Simulation summary

MgMnZr₂O₆ (R3) by HSE06 -> computed smallest direct gap 4.59 eV
MgB₄ (Pnma) by HSE06 -> computed smallest direct gap 1.10 eV
Li₂PbHfF₈ (I-4) by PBE0 -> enthalpy of formation -3.30 eV per atom
perovskite RbMnF3 (Pm-3m) by HSE06 -> computed VBM–CBM gap 5.48 eV
CaHfGeO₅ (C2/c) by r2SCAN -> electronic part of the relative permittivity at the r²SCAN level 3.53
LiCa₂CuN₂ (P4₂/mnm) by DD-r2SCANH with spin-orbit coupling -> computed VBM–CBM gap 2.31 eV
BaCdAsH (P4/nmm) by r2SCAN+rVV10 -> computed VBM–CBM gap 1.13 eV
β-Ga2Se3 (Cc) by r2SCAN -> D_calc 4.95 g/cc, energy above the lowest-energy combination of other phases -21 meV/atom, cohesive energy of the solid 3.36 eV per atom; vs experiment: Ga2Se3 (phase not stated): cohesive energy 3.37 eV per atom (heats of formation)
zinc-blende ZnO by r2SCAN -> modulus of rigidity 41 GPa, elastic modulus 113 GPa; vs experiment: ZnO (P63mc): shear modulus 44.2 GPa, Young's modulus 123 GPa (298 K, isotropic average from single-crystal elastic constants)
CaPt₃B (P4mm) by r2SCAN (remark: with spin-orbit coupling) -> energy above the lowest-energy combination of other phases 50 meV/atom
Rh₅B₂ (C2/c) by r2SCAN -> total magnetic moment per atom 0.00 μ_B/atom
Ba₃Au₄Sn₄ (Immm) by r2SCAN -> V/N 29.3 Å3/atom
Th₃Cd₂C (Cmmm) by r2SCAN -> V/N 25.6 Å3/atom
Mn2Co3Al (P-3m1) by PBEsol -> phonon-limited resistivity along the most conductive direction at room temperature 45.83 μΩ-cm, mean spin polarisation of the phonon-limited current 100 %, magnitude of the mean spin polarization P of the phonon-limited conductivity 100 %, largest phonon-limited transport spin polarisation along any direction 100 %
Nb5Si2As (I4/mcm) by phonons alone in r2SCAN, at 300 K -> r2SCAN electron mean free path at room temperature, including any spin-orbit correction 4.9 nm, intrinsic (phonon-limited) resistivity ρ_e-ph at room temperature (r²SCAN plus SOC correction, if any) 26.88 μΩ-cm
Cu2CdSiSe4 (Pmn21) by DD-RSH-CAM with spin-orbit coupling -> computed excess of the smallest direct bandgap over the fundamental bandgap at the DD-RSH-CAM level 0.00 eV